Computed values

DFT-r2SCAN gives La2Ir3Ge5 (space group Ibam) a mean Bader basin volume (La) of 20.4 Å³, a mean Bader basin volume (Ir) of 22.2 Å³ and a mean Bader basin volume (Ge) of 16.4 Å³.
DFT-r2SCAN gives tetragonal Fe₄Rh₄Pt₅ intermetallic (space group I4/m, tetragonal) a sizes of spin moments (with spin-orbit coupling, Fe) of 3.41 μB, a sizes of spin moments (with spin-orbit coupling, Rh) of 0.78 μB, a sizes of spin moments (with spin-orbit coupling, Pt) of 0.38 μB and a net spin moment (with spin-orbit coupling) of 18.17 μB per formula unit.
DFT-r2SCAN gives monoclinic Ca₃AgZn intermetallic (space group P2₁/m, monoclinic) a volume of 29.2 Å³ per atom.
r²SCAN+rVV10 gives NaU2O2Br6 (space group Immm) an electrons per atom (filled shells, U 6d) of 1.7, a band centre from the valence band top (filled shells, U 6d) of -4.20 eV, an electrons per atom (filled shells, U 5f) of 2.8, a band centre from the valence band top (filled shells, U 5f) of -1.72 eV, an electrons per atom (filled shells, O 2p) of 4.4 and a band centre from the valence band top (filled shells, O 2p) of -4.65 eV.
r²SCAN+rVV10 predicts that Hg3GeS2F6 (space group P-3m1) has an electron mass (in the ab plane) of 0.56 m_e and an electron mass (along c) of 0.89 m_e.
DFT-r2SCAN predicts that orthorhombic CsMnN₂ (cesium manganese nitride) (space group Cmce, orthorhombic) has a net moment of 0.00 μB per atom.
DFT-HSE06 predicts that monoclinic NaRhF₄ (sodium rhodium fluoride) (space group P2₁/c, monoclinic) has a calculated least direct gap of 3.38 eV and a calculated band gap with spin-orbit coupling of 3.35 eV.
DFT-r2SCAN predicts that monoclinic Ag₃Au₆Zn intermetallic (space group P2₁/m, monoclinic) has a volume of 17.1 Å³ per atom.
DFT-r2SCAN gives Y5Ni2Sb (space group I4/mcm) a mean Bader basin volume (Y) of 19.1 Å³, a mean Bader basin volume (Ni) of 28.2 Å³ and a mean Bader basin volume (Sb) of 42.1 Å³.
r²SCAN+U predicts that monoclinic Fe₂V₄O₁₃ (iron vanadium oxide) (space group P2₁/c, monoclinic) has an energy above hull of 0.0 meV/atom and a density of 3.10 g/cm³. As measured, Fe2V4O13 (phase not stated) has a density of 3.12 g/cm³ (crystalline phase).
DFT-r2SCAN predicts that MgMo2O7 (space group P21) has an electron density of states mass of 8.8 m_e, an effective density of conduction states at 300 K of 6.6e+20 per cm³, a distance to the next conduction band of 0.00 eV, a hole mass of 41 m_e, a hole density of states mass of 31 m_e and an effective density of valence states at 300 K of 4.2e+21 per cm³.
DFT-r2SCAN gives triclinic SrBiVO₅ (strontium bismuth vanadium oxide) (space group P1̄, triclinic) a volume of 15.9 Å³ per atom.
r²SCAN+rVV10 gives orthorhombic Fr₂NaMnAs₂ (francium sodium manganese arsenide) (space group Ibam, orthorhombic) a quadrupole coupling size (As) of 35.3 MHz and a highest NQR line (As) of 19.8 MHz.
r²SCAN+U+rVV10 predicts that monoclinic NH₄VO(PO₄)·H₂O (space group P2₁, monoclinic) has a Curie temperature of 1.9 K, a mean field temperature of 5.2 K, a Curie Weiss temperature of 5.2 K, a magnon bandwidth of 4.0 meV, a spin wave stiffness of 2.6 meV Å² and an exchange stiffness of 0.01 pJ/m.
DFT-HSE06 gives Ag2Cr2RhS6 (space group C2/m) a calculated gap of one spin of 2.55 eV.
DFT-r2SCAN predicts that monoclinic LaNb₃O₉ (lanthanum niobium oxide) (space group C2/m, monoclinic) has an energy of formation of -3.12 eV per atom.
DFT-r2SCAN predicts that rhombohedral CaPd₂Pt intermetallic (space group R3̄m, rhombohedral) has a states at Fermi level with spin-orbit coupling of 0.70 per eV per atom.
DFT-HSE06 predicts that cubic K₆SrCl₈ (potassium strontium chloride) (space group Fm3̄m, cubic) has a calculated least direct gap of 6.69 eV and a calculated band gap with spin-orbit coupling of 6.65 eV.
r²SCAN+rVV10 predicts that triclinic C₈H₁₃Cl₂N₅O₄Zn (space group P1̄, triclinic) has a nearest neighbours (Zn–Cl) of 2.20 Å and a nearest neighbours (H–Cl) of 2.24 Å.
DFT-r2SCAN gives ScMoB4 (space group P6/mmm) a nearest neighbours (B–B) of 1.77 Å, a nearest neighbours (Mo–B) of 2.41 Å and a nearest neighbours (Sc–B) of 2.49 Å.
r²SCAN+rVV10 predicts that monoclinic IrBrCl₃ (space group Cc, monoclinic) has a calculated band gap with spin-orbit coupling of 0.00 eV.
r²SCAN shifted to the HSE06 gap gives trigonal YRhNpO₆ (yttrium rhodium neptunium oxide) (space group P3̄1c, trigonal) a refractive index at long wavelengths of 2.36, an electronic permittivity of 5.57, a refractive index at 589 nm of 2.51, a birefringence at long wavelengths of 0.278, a birefringence at 589 nm of 0.369 and a Abbe number of 9.4.
DFT-r2SCAN gives tetragonal Sr₂Rh₄ZnAs₃ (strontium rhodium zinc arsenide) (space group P4̄m2, tetragonal) an interband ε2 (0.5 eV) of 47, an interband ε2 (0.75 eV) of 35, an interband ε2 (1 eV) of 30, an interband ε2 (1.25 eV) of 27, an interband ε2 (1.5 eV) of 21 and an interband ε2 (2 eV) of 15.
DFT-r2SCAN predicts that tetragonal Cs₄RhO₅ (cesium rhodium oxide) (space group I4, tetragonal) has a bulk modulus of 27 GPa.